Computed values

crystal & space group & case & theory & remark & result \\
\hline
Al1 Ru1 & Pm-3m, cubic & compressive loading in the [111] direction, uniaxial stress state & r²SCAN & - & transverse strain (perpendicular to the load and to [1-10], at 0.8% compressive strain) 0.2 %; transverse strain (perpendicular to the load and to [1-10], at 2% compressive strain) 0.5 %; transverse strain (perpendicular to the load and to [1-10], at 4% compressive strain) 1.0 %; transverse strain (perpendicular to the load and to [1-10], at 6% compressive strain) 1.5 %; transverse strain (perpendicular to the load and to [1-10], at 8% compressive strain) 2.0 %; transverse strain (perpendicular to the load and to [1-10], at 10% compressive strain) 2.5 % \\
Nb-substituted C54-TiSi2(111) (Si-terminated, one Si → Nb, site depth 4.4 Å) & - & indexed with a < b < c & rev-vdW-DF2 & this method missed its lab check on pure metals; the clean surface is partly reconstructed & substitution energy (Nb taken from solid Nb, Si returned to solid Si) 1.46 eV \\
methylated amorphous SiO2 (a model of SiOCH), with 2.8 Si-CH3 and 1.4 OH per nm², carrying the product of O-H* + Mo(NtBu)2(NMe2)2 → O-Mo(NtBu)2(NMe2)* + HNMe2 & - & reaction Mo(NtBu)2(NMe2)* + H2 → MoH(NtBu)2* + HNMe2, 1.45 nm² cell, gas at 10 Pa & transition-state theory on optB88-vdW//r2SCAN+rVV10 & not checked against measurements; one patch of a glass that a learned potential made; the reference surface relaxed to a lower form; the slab may have a lower form & Arrhenius activation energy of the reaction from the adsorbed state (250 °C) 1.34 eV; log10 of the rate constant of the reaction from the adsorbed state in s⁻¹ (250 °C) -2.4; log10 of the reverse rate constant in s⁻¹ (250 °C) 0.1; Arrhenius activation energy of desorption of the gaseous product (250 °C) 1.03 eV; log10 of the rate constant of desorption of the gaseous product in s⁻¹ (250 °C) 7.5; log10 of the reaction probability per collision (250 °C) -15.5 \\
rutile TiO2/ZrO2 (100) superlattice & - & cation planes per layer: 1/3, stress: 0, space group: P2, axes: ideal rutile & PBEsol on r2SCAN+rVV10 geometries & not checked against measurements & mean Born effective charge of Ti along a 5.06 e; mean Born effective charge of Ti along b 5.47 e; mean Born effective charge of Ti along c 5.32 e; mean Born effective charge of Zr along a 5.85 e; mean Born effective charge of Zr along b 5.72 e; mean Born effective charge of Zr along c 6.50 e \\
loss of the P(CH3)3 ligand from Cu(P(CH3)3)* to the Cu(111) surface, leaving Cu* & - & - & rev-vdW-DF2 & - & Cu-P distance in the transition state (breaking bond) 2.43 Å; magnitude of the transition state's imaginary frequency (rigid slab) 86 cm-1; net Bader charge on the adsorbate in the transition state 0.22 e; zero-point correction to the forward barrier -0.03 eV \\
Li1 Pt7 & Fm-3m, cubic & monocrystalline with (001) top facet, current flow along [110], zero surface specularity & r2SCAN + a Boltzmann size-effect model & not checked against measurements; its bulk resistivity comes from a calculation that missed its lab check & square-wire resistivity at 295 K (5 nm wide) 19.4 μΩ cm; square-wire resistivity at 295 K (10 nm wide) 15.6 μΩ cm; square-wire resistivity at 295 K (20 nm wide) 13.4 μΩ cm \\
amorphous InGaZnO_x (In/Ga/Zn molar ratio 1/1/4) & - & In atom (neighbours O at 2.03, 2.05, 2.08 and 2.10 Å; nearest metal Zn at 3.00 Å; 5.07 Å from the defect) at an O vacancy (charge +1; the missing O was bonded to 3 Zn; nearest metals Zn at 1.9 Å, Zn at 1.9 Å, Zn at 2.5 Å, Zn at 3.0 Å and Zn at 3.0 Å) & HSE06 on r2SCAN geometries & a learned potential made the glass; it may ionize in a larger cell; this form is never the stable one in HSE06 & net s spin on the atom (in its PAW sphere) 0.007 electrons; net p spin on the atom (in its PAW sphere) 0.002 electrons; net d spin on the atom (in its PAW sphere) 0.000 electrons \\
the reaction Ru(PhEt)(chd)(g) + 16 O3(g) → Ru(s) + C6H6(g) + 8 CO2(g) + 6 H2(g) + 16 O2(g) & - & PhEt: ethylbenzene, chd: 1,3-cyclohexadiene & ωB97M-V with measured sublimation enthalpies & this method missed its lab check & reaction enthalpy at 298 K -63.65 eV \\